Simulation summary

1. polar o-phase (Pca21) HfO₂ (001) layer between two grounded Si-terminated WSi₂ (001) contacts, 8 cation planes thick, tetragonal WSi2 strained to fit the film, abrupt single-domain model, polarization counted from cubic fluorite, polarized from bottom to top, with one O moved from the film's outermost layer into the electrode at the bottom interface, one per 52 Å², neutral cell: r²SCAN+rVV10 (remark: not checked against measurements) number of electrons accepted from the defect by the atoms of the bottom electrode itself, from Bader charge analysis -0.37, number of electrons accepted from the defect by the atoms of the top electrode itself, from Bader charge analysis 0.05, AIM charge of the moved O -1.59 e, insertion depth of the moved O relative to the first metal plane of the electrode 2.18 angstrom
2. MFM capacitor of o-phase (Pca21) Hf₀.₅Zr₀.₅O₂ (001) with its ZrN(001) top and bottom electrodes shorted, 8 cation planes thick, ordered alloy, rock-salt ZrN strained to fit the film, abrupt single-domain model, polarization counted from cubic fluorite, polarized from bottom to top, with one O moved from the film's outermost layer into the electrode at the top interface, one per 53 Å², neutral cell: r²SCAN+rVV10 (remark: not checked against measurements) number of electrons accepted from the defect by the atoms of the bottom electrode itself, from Bader charge analysis 0.04, number of electrons accepted from the defect by the atoms of the top electrode itself, from Bader charge analysis -0.77, AIM charge of the moved O -1.32 e, insertion depth of the moved O relative to the first metal plane of the electrode 0.99 angstrom